{"compound": "ZrHf2GeO8", "space_group": "Pmm2", "method": "DFT (r2SCAN)", "volume [Å³ per atom]": 19.2}
{"compound": "Cd₂SrP₂", "system": "(0001) slab, approximately 15 Å thick, indexed in the ordered unit cell, with Zn on the outermost Cd sites", "method": "DFT-PBE", "electron affinity χ [eV]": 4.45}
{"compound": "VTiS₂", "system": "(010) slab, approximately 12 Å thick, indexed in the ordered unit cell, with Hf on the outermost Ti sites", "method": "DFT-PBEsol", "vacuum work function [eV]": 3.64}
{"compound": "NiCo₂Si₆(11-20) surface", "space_group": "P-3m1", "system": "slab thickness = 5.7 Å", "method": "DFT-PBE", "remark": "doubtful: it includes the strain energy of another functional's geometry", "E_surf [J m-2]": 1.68}
{"compound": "diamond cubic Si", "space_group": "Fd-3m", "system": "(111) surface, 15.7 Å film, hydrogen-capped", "method": "DFT (r2SCAN)", "E_vac − E_VBM [eV]": 4.90}
{"compound": "Sn₂ZnO₅(001) surface", "space_group": "Cmcm", "system": "slab thickness = 10.4 Å", "method": "LAK", "E_vac − E_VBM [eV]": 6.90}
{"compound": "WNbS₃Se", "space_group": "Pmm2", "method": "vdW-DF-cx", "ΔH_f [eV per atom]": -1.07}
{"compound": "TiP-type HfAs", "space_group": "P63/mmc", "method": "DFT-PBEsol", "computed band-gap energy [eV]": 0.00}